[PBEsol on r²SCAN+rVV10 geometries] CaTiO3 perovskite, (110) film, 0% epitaxial strain, P-1 structure, pseudocubic cell with a ≤ b (remark: not checked against measurements): site-averaged aa component of the Ca Born effective charge tensor = 2.42 e, ⟨Z*bb⟩ of Ca = 2.45 e, site-averaged BEC of Ca along c = 2.45 e, site-averaged aa component of the Ti Born effective charge tensor = 7.01 e, ⟨Z*bb⟩ of Ti = 6.97 e, site-averaged BEC of Ti along c = 6.98 e
[PBEsol on r²SCAN+rVV10 geometries] Ruddlesden-Popper Ca3Zr2O7, (001) film at -2% biaxial strain, space group Cmc21, the ideal Ruddlesden-Popper cell's axes a ≤ b (remark: not checked against measurements): site-averaged aa component of the Ca Born effective charge tensor = 2.36 e, ⟨Z*bb⟩ of Ca = 2.36 e, site-averaged BEC of Ca along c = 2.50 e, site-averaged aa component of the Zr Born effective charge tensor = 5.81 e, ⟨Z*bb⟩ of Zr = 5.81 e, site-averaged BEC of Zr along c = 5.17 e